{"formula": "AlAgTe2", "sg": "P3m1, no. 156", "xc": "GGA-PBEsol", "enthalpy of formation [eV atom⁻¹]": -0.21}
{"formula": "MnNiPdO6", "sg": "P312", "xc": "SCAN+rVV10", "net spin moment [Bohr magnetons per atom]": 0.33}
{"formula": "TaPt", "sg": "Cmcm", "case": "+3% biaxial strain in the (010) plane", "xc": "BEEF-vdW", "average DOS within approximately ±0.2 eV of the Fermi level [states/eV per atom]": 0.935, "average v_F [10⁵ m/s]": 3.145, "E(ε) − E(0) [meV atom⁻¹]": 28.50, "average in-plane stress (σ_xx + σ_yy)/2 (tensile > 0) [GPa]": 8.643}
{"formula": "PtCu3", "sg": "Pm-3m, no. 221", "xc": "HSE", "mean atomic volume [A^3/atom]": 12.8}